Calculated properties

formula  symmetry  case  method  result
monoclinic Y2GeSiO7  Cm, no. 8  under biaxial strain of -0.5% in the (010) plane  PBE  me* 0.49 mₑ
orthorhombic CdHgSTe  Pmm2, no. 25  under biaxial strain of +0.5% in the (001) plane  PBE  ΔE vs. the undeformed cell 0.160 meV atom⁻¹; average in-plane stress (σxx + σyy)/2 (tensile > 0) 0.198 GPa
trigonal MgCdZnO3  P3m1, no. 156  -  GW (G₀W₀@PBEsol)  calculated bandgap energy 2.40 eV
cubic RbNaSe  F-43m, no. 216  -  r2SCAN  formation enthalpy -1.15 eV per atom
HfNb2N3  P-3m1  at 7.5 GPa  r2SCAN  lattice constant a 3.115 angstrom; cell length c 7.665 angstrom; volumetric mass density 10.48 g/cm³; average distance from each atom to its closest neighbor 2.198 angstrom; shortest center-to-vertex distance in the Nb coordination polyhedron 2.198 angstrom; longest Nb–neighbour distance in the first coordination sphere 2.222 angstrom
monoclinic Hf2ZrTiO8  Cm, no. 8  +1.5% [001] uniaxial strain  PBE  me* 1.02 mₑ
Bi2S3  -  sheet, +3.6% biaxial strain in its plane  PBE+D3  CBM depth below vacuum 5.69 eV
orthorhombic CsGeI2Br  Pmmm, no. 47  -  HSEsol  calculated bandgap energy 2.12 eV